DFT results

At the r2SCAN+rVV10//rev-vdW-DF2 level, CH3CH(CH3)CH3 adsorbed on Al-terminated γ-TiAl(110) (remark: the same calculation in rev-vdW-DF2 missed its lab check; the slab's lower magnetic state isn't used) shows an adsorption energy ΔE_ads (exothermic negative) of -0.31 eV and an energy of formation from CH4(g) and H2(g) of 1.84 eV.

At the PBE0-D3(BJ)//ωB97X-D3(BJ) level, the gas-phase ligand exchange BBr3 + BH3 → BHBr2 + BH2Br (remark: not checked against measurements) shows a ΔH of reaction at 298 K of -28.1 kJ mol⁻¹.

According to r2SCAN molecular dynamics, the recoil ejection of CuCl from the surface of (111)-oriented copper with 4.6 × 10¹⁴ chlorine atoms/cm² added to its bare surface (kick along the outward normal to the group CuCl as a whole with ligands that it shared with its neighbours, which has 9 Cu-Cu and 2 Cl-Cu bonds to the surface and whose Cu lies 1.82 Å below the highest atom, 0.66 nm² cell at 0 K, one trajectory after a recoil of 5.135 eV) has a normal kinetic energy of CuCl at 16.71 fs of 4.54 eV, a normal kinetic energy of CuCl at 34.4 fs of 3.73 eV, a normal kinetic energy of CuCl at 56.17 fs of 2.80 eV, a normal kinetic energy of CuCl at 79.01 fs of 2.01 eV, a normal kinetic energy of CuCl at 106.93 fs of 1.30 eV and a normal kinetic energy of CuCl at 142.66 fs of 0.79 eV.

At the transition-state theory on optB88-vdW//r2SCAN+rVV10 level, trimethylindium adsorbed on a-Al2O3 (7.2 OH/nm²) (1.11 nm² cell, gas at 10 Pa) (remark: not checked against measurements; includes a surface proton's move; one patch of a glass that a learned potential made; the slab has a lower form) shows a log10 θ_mol,eq (fractional, non-reactive) at 250 °C of -3.1.

According to r2SCAN+rVV10, a free-standing (101) slab of polar orthorhombic (Pca21) HfO2 with 8 cation layers (polar axis c, with 2 H2O taken up on each face and 1 × (H⁺ taken off on the positive face and H⁺ added on the negative face) per 36 Å² cell) (remark: not checked against measurements) has an average cation Bader charge in cation layer 7 (counted from the positive polar surface) of 2.67 e and an average cation Bader charge in cation layer 8 (counted from the positive polar surface) of 2.65 e.

According to r2SCAN+rVV10, wurtzite AlN with Zn on 8.33% of the cation sites and Si on 8.33% of the cation sites ((0001) film at -3% biaxial strain, one quasi-random Al40Zn4Si4N48 cell) has a (Z*11 + Z*22)/2 of N, mean, with axis 3 along c of -2.52 e and an average Born effective charge of N along the c axis of -2.67 e.

According to HSE06, Al_{Zn}-O_{i} in IGZO [No. 10] (Ga and Zn ordered in rows, charge 0, spin 1/2, about C1 symmetry, nucleus: O with 1 Al at 1.82 Å, 1 Ga at 1.82 Å, 1 O at 2.05 Å and 1 Zn at 2.24 Å, part of the defect, 2.05 Å from the atom with the most spin) (remark: this charge is never the stable one) has a ¹⁷O hyperfine coupling (Axx + Ayy + Azz)/3 of -83.2 MHz, a ¹⁷O anisotropic hfi parameter (A∥ − a)/2 of -71.0 MHz, a Voronoi spin population of the atom of 0.427 electrons, a l = 0 projected spin population in the atom's PAW sphere of 0.013 electrons and a net p-electron spin within the atom's projector augmented-wave sphere of 0.369 electrons.

According to rev-vdW-DF2, SiClCH3* → CH3* + SiCl* on the Si-terminated (10-11) surface of hexagonal MoSi2 (remark: this method missed its lab check) has a transition-state energy relative to the adsorbed reactant of 1.16 eV.

At the r2SCAN+rVV10 level, SiMe4 adsorbed on bare Co(0001) (coverage 1.19 per nm², intact) shows a surface deformation energy of 0.00 eV, a deformation energy of the adsorbate of 0.01 eV, a ΔE_int of the deformed adsorbate and slab of -0.48 eV and a non-local van der Waals contribution to the adsorption energy of -0.38 eV.

At the HSE06 level, a carbon dangling bond (three silicon neighbors) with added fluorine near the interface between Al2O3 and the (0001) face of 4H-SiC (1.0 Å into the 4H-SiC from interface 2, the C face, (000-1), of 4H-SiC against Al2O3) (remark: one site in one model; the site was built around H, so may be tight; a lower structure may be missing; the passivant doesn't stay bonded at the defect; the defect moves or rebonds away from this site; not checked against measurements) shows a binding energy of F relative to a free F atom (positive if bound), charge state -1 before and after binding of 4.50 eV.

According to HSE06 on r2SCAN geometries, an O atom (bonded to 2 In and 1 Ga at 1.85 to 2.11 Å) in a-InGaZnO (In:Ga:Zn = 3:1:2) (defect-free, quenched sample 3) (remark: such values missed their lab check; a learned potential made the glass) has a ¹⁷O C_Q of 5.33 MHz.

According to transition-state theory with Eckart tunneling on PW6B95-D3(BJ)//ωB97X-D3(BJ), the gas-phase ligand exchange HfCl4 + Zn(C2H5)2 → Hf(C2H5)Cl3 + Zn(C2H5)Cl (remark: not checked against measurements; part of the path wasn't followed, so the barrier may be higher; overstated, as the saddle lies below the reactants) has a log₁₀[k∞(100 °C)/(cm³ molec⁻¹ s⁻¹)] of -12.1, a log₁₀[k∞(200 °C)/(cm³ molec⁻¹ s⁻¹)] of -12.7, a log₁₀[k∞(300 °C)/(cm³ molec⁻¹ s⁻¹)] of -13.2 and a log₁₀[k∞(400 °C)/(cm³ molec⁻¹ s⁻¹)] of -13.5.

At the B3LYP-D4/C-PCM level, the first intermediate in the aqueous cleavage of the Si-Si bond of SiH2(OH)-SiH2OH (a cluster model of silicon) by water (3 further explicit waters, in pure water, associative path; at this point: adduct) shows a silicon–silicon separation along the bond to the leaving group of 2.379 Å.

At the r2SCAN+rVV10 level, the etch step (*O)2SiF2 + H2O(g) → (*O)SiF2(OH) + *OH (H2O breaking the Si-O back bond; once the site has reacted with 1 HF) on α-cristobalite SiO2(101) slab terminated with F at an areal density of 4.9 nm⁻² (1.63 nm² cell) shows a Si-O distance at the transition state (a bond that the reaction forms) of 1.75 Å, a O-H distance at the transition state (a bond that the reaction forms) of 1.21 Å, a scissile O–H bond length in the transition structure of 1.21 Å, a scissile Si–O bond length in the transition structure of 1.90 Å and a transition-state imaginary frequency ν‡ (lower limit) of 985 cm-1.

At the harmonic transition-state theory on optB88-vdW//rev-vdW-DF2 level, the carbon-depositing step CCN* → CN* + C* on the (10-15) face of ruthenium (remark: the same calculation in rev-vdW-DF2 missed its lab check on barriers) shows a log10(kf/s⁻¹) at 200 °C of 1.9, a log10(kf/s⁻¹) at 300 °C of 3.8, a log10(kf/s⁻¹) at 400 °C of 5.2 and a log10(k_rev/s⁻¹) at 300 °C, per site at unit coverages of -2.2.

According to LAK ΔSCF on r2SCAN geometries, an O atom (neighbours In at 2.01 Å (which has 5 O), In at 2.06 Å (5 O), In at 2.08 Å (6 O); 2.86 Å from the defect) at an O vacancy holding one H (charge +1; as H on metal; the missing O was bonded to 3 In; nearest metals In at 2.0 Å, In at 2.1 Å, In at 2.2 Å, In at 3.2 Å and Ga at 3.6 Å) in a-InGaZnO (In:Ga:Zn = 3:1:1) (remark: not checked against measurements; a learned potential made the glass; without the cell's charged background, about 0.2 eV higher per unit of positive charge) has an oxygen 1s core-level binding energy minus its mean value in the film without defects of -0.34 eV.

According to transition-state theory on rev-vdW-DF2//r2SCAN+rVV10, MoO2Br2 adsorbed on a full inhibitor layer of butanethiol (bound by BuSH → C4H9S* + ½ H2; 5.6 per nm²), less one molecule per cell, on clean (100)-oriented TiN surface (1.78 nm² cell, gas at 10 Pa) (remark: not checked against measurements; it binds more strongly between the inhibitors; its electronic state is in doubt; rates may be too high at low temperature; the reference layer relaxed to a lower form; with estimated vibrations) has a log10 θ_mol,eq (fractional, non-reactive) at 400 °C of -11.0.

According to r2SCAN+rVV10, Be-doped wurtzite ZnO with Be on 8.33% of cation sites ((0001) film at +1% biaxial strain, one quasi-random Zn44Be4O48 cell) (remark: not checked against measurements) has a lattice parameter a of 3.210 Å and a lattice constant c of 5.071 Å.

According to RPBE on rescaled rev-vdW-DF2 geometries, Cu substituting for one Ru atom at a depth of 0.2 Å in Ru/Si-terminated RuSi(110) (CsCl structure) (remark: the same calculation in rev-vdW-DF2 missed its lab check on pure metals) has a substitutional formation energy E_form (Cu supplied by solid copper, Ru removed to solid ruthenium) of 0.99 eV and an energy change on moving the impurity to this site from an equivalent site 4.2 Å below the surface of -1.18 eV.

At the HSE06+rVV10 on r2SCAN+rVV10 geometries level, one Fe atom on a free-standing trigonal-prismatic (1H) MoSe2 monolayer lacking one Se atom in the upper face and the Se atom directly beneath it (where it lands, in a periodic sheet of 79 atoms) shows a top filled electronic level, measured from the vacuum level on the side where the atom sits of -5.23 eV and an absolute LUMO level on the vacuum scale, atom side of -4.13 eV.

At the r²SCAN level, N_{O}-O_{N} in disilicon dinitride oxide [No. 36] (charge 0, C1 symmetry, local vibrational mode: the highest of 2, an asymmetric Si-N-Si stretch) shows a mode kinetic energy fraction on the defect N of 0.76, a kinetic energy fraction of the mode localized on a Si neighbor at 1.59 Å from the defect N of 0.13 and a kinetic energy fraction of the mode localized on a Si neighbor at 1.63 Å from the defect N of 0.06.

According to scalar-relativistic MP2, the Mn + Fe system (two neutral atoms in free space) (lowest electronic state found, relative to the separate atoms) (remark: not checked against measurements) has an interaction energy at a separation of 0.25 Å of 7158.6 eV, an interaction energy at a separation of 0.3 Å of 4589.3 eV, an interaction energy at a separation of 0.35 Å of 3109.0 eV, an interaction energy at a separation of 0.4 Å of 2202.1 eV, an interaction energy at a separation of 0.45 Å of 1568.9 eV and an interaction energy at a separation of 0.5 Å of 1089.3 eV.

At the RPBE ΔSCF on r2SCAN+rVV10 geometries level, a C atom (in CH3; bonded to 3 H, and to 3 Mo of the surface; one of 3 alike) of the adsorbed product of the step AlMe* → Al* + Me* (earlier: AlMe3 monomer dissociates at its bond to Me, then the fragment gives Me to the face) on bare Mo(110) (coverage 0.89 per nm²) (remark: its lab check passed, but had no case like this; the product may have lower forms) shows an EB(C 1s) (EF = 0, calibrated to one experimental line) of 284.30 eV.

According to r²SCAN, F migration by the interstitial mechanism in NiSi [Pnma] (on the way F takes a site of Si and pushes that atom out, at the highest saddle for diffusion along [010], F next to 2 Si and 2 Ni) (remark: rough, from a coarse k-mesh) has a relaxation volume ΔV_rel of 12.3 Å³.

According to HSE06, an As_{O} center in cubic strontium titanate [No. 221] (remark: an unsure finite-size correction; the host's gap is unsure; not checked against measurements) has a (+5/+3) level relative to the valence band maximum of 2.26 eV and a (+5/+3) level's depth below the conduction band minimum of 1.07 eV.

At the r2SCAN+rVV10 level, a surface Ti atom (bonded to 8 Si, and to F of the adsorbate; 0.1 Å above the adsorbate-free surface's top heavy atom; one of 3 alike) beside reacted SF6 (split into F3S (on Si) and 3 × F (on Ti)) on bare C54-TiSi2(001) (coverage 0.64 per nm²) (remark: the thin slab distorts; the surface is metastable, as it has a lower form; other products may be lower) shows a shortest Ti-Si bond distance of 2.65 Å, a longest Ti–Si bond length of 2.92 Å and a Ti(surface)-F(adsorbate) bond distance of 1.81 Å.

According to HSE06 ΔSCF on r2SCAN geometries, a Ti_{Y} center in cubic yttrium oxide [No. 206] (charge +1, on the Y site with 6 O at 2.28 Å, atom: O with 1 Ti at 2.03 Å and 3 Y at 2.32 to 2.37 Å, 2.0 Å from the defect) (remark: such values missed their lab check) has an O 1s BE shift vs. pristine crystal of 0.42 eV.

According to r²SCAN, wurtzite beryllium oxide [No. 186] has a lattice parameter a of 2.693 Å and a lattice parameter c of 4.374 Å. In the lab, BeO (P63mc) shows a = 2.698, c = 4.376 Å (wurtzite).

According to transition-state theory on RPBE//r2SCAN+rVV10, the etch step (*Ge)2(*GeH)GeH + HCl(g) → (*Ge)2(*GeH)GeCl + H2(g) (HCl replacing H) on (2×1) Ge(100) with one hydrogen atom chemisorbed on each atom of the surface dimers (1.28 nm² cell) (remark: r2SCAN+rVV10 missed its lab check on barriers) has a log base 10 of the number of barrier crossings per second per open site from the gas at 25 °C and 1 Torr of -19.9, a log base 10 of the number of barrier crossings per second per open site from the gas at 250 °C and 1 Torr of -9.7 and a log base 10 of the number of barrier crossings per second per open site from the gas at 600 °C and 1 Torr of -4.1.

At the DD-r2SCAN level, Ir on Ga's site in CuAu-I ordered InGaAs2 [P-4m2] (net spin 0 μB at charge +2 and 1 μB at charge +1) (remark: such barriers missed their lab check, and real ones can be far lower) shows a Marcus barrier height for electron trapping at the defect with charge +2 of 0.33 eV, a ΔEb for hole capture, q = +1 (classical, from potential energy curves along the configuration coordinate) of 0.01 eV and a Marcus barrier for hole capture in charge state +1 of 0.01 eV.

According to RPBE//rev-vdW-DF2, the surface reaction C6H6(ads) → cyclo[CCHCHCHCHCH](ads) + H(ads) on W(110) has a transition-state energy relative to the adsorbed reactant of 0.89 eV and an apparent activation energy relative to the gas-phase reactant of -0.08 eV.

According to HSE06 ΔSCF, a Si atom (bonded to 3 O at 1.54 to 1.56 Å; 2.2 Å from the defect's centre; 3.6 Å into the amorphous SiO2 from the interface) at an O vacancy (charge +2; 3.1 Å into the amorphous SiO2 from the interface) in a stack of amorphous HfO2 on amorphous SiO2 (remark: atoms' shifts narrowly missed their lab check; one small model of the interface; includes a wider rearrangement of the stack; the frozen core made Si's shifts 12% too large in test molecules; not converged with the cell's size) has a defect-induced shift in the Si 2p binding energy of the same atom of 2.00 eV.